Simulation summary

At the r2SCAN meta-GGA level, V2Au6AlC (P2/m) (no spin) shows a formation energy of -0.3 eV/atom. According to PBEsol, Si: silicon with 1 O and 2 H added, and 1 Si removed, structure 70c3cf has an energy referenced to the starting point of -0.93 eV. At the r2SCAN meta-GGA level, Ge1 Mg2 Pt2 Si1 (P2_1/m, #11) shows a net magnetic moment μ of 0.0 μB per atom. At the HSE06 hybrid DFT level, Be1 O2 Zn1 (I-42d, #122) shows a theoretical direct gap Eg^dir of 4.60 eV. At the r2SCAN meta-GGA level, Cs3NbO4 (P21/m) shows a ρ of 4.57 g/cm^3, an energy relative to competing phases of -146 meV per atom and a cohesive energy Ec of 4.85 eV/atom. According to HSE06 hybrid DFT, K1 Na2 Sb1 (Fm-3m, #225) has a theoretical direct gap Eg^dir of 1.41 eV. Experiment gives it a band gap of 1.0 eV (cubic, p-type photocathode). At the r2SCAN meta-GGA level, Ni2 Pb1 Sb1 Tb2 (P-4m2, #115) (remark: 4f moments left out) shows a net magnetic moment μ of 0.0 μB per atom. At the DFT (PBE) level, Au4 Ca3 (Immm, #71) shows a ρ of 8.59 g/cm^3, an energy relative to competing phases of 17 meV per atom, a cohesive energy Ec of 3.33 eV/atom and an electronic density of states at the Fermi level N(EF) of 0.42 per eV per atom. At the r2SCAN meta-GGA level, KCu4S3 (P4/mmm) shows a formation energy of -0.5 eV/atom. At the DFT (PBEsol) level, Mo4TcP5 (P-6m2) shows a formation energy of -0.7 eV/atom. According to DFT (PBEsol), cation-initiated GaIn3P4 on germanium strained by +1% has a magnitude of the barrier-layer strain εb of 0.628 %. According to RPBE, the −1%-strained Cu/Ru(0001) surface at 10 Pa and 145 °C has a minimum energy change for swapping with a second-layer atom of 1.44 eV and an activation barrier for the O + H reaction of 1.19 eV. At the r2SCAN meta-GGA level, a H interstitial defect (H_i) in C2 Nb1 Ta1 (P4/mmm, #123) shows an E_bind (single H interstitial) of -1.78 eV, an excess volume of the cell with one added H atom over the pristine cell of 3.7 Å^3 and a change in total magnetization of the cell upon insertion of one H atom of 0.00 μB. At the r²SCAN+rVV10 level, F4 Ga1 Tl1 (Pnma, #62) shows a net magnetic moment μ of 0.0 μB per atom. At the r²SCAN+rVV10 level, Bi1 O7 Pb1 Tc1 (P-3, #147) shows a theoretical band-gap energy of 2.4 eV. According to DD-r²SCANH with spin-orbit coupling, O6 Re1 Ta1 (R-3, #148) has a lowest direct band-to-band transition energy minus band gap in DD-r2SCANH of 0.06 eV.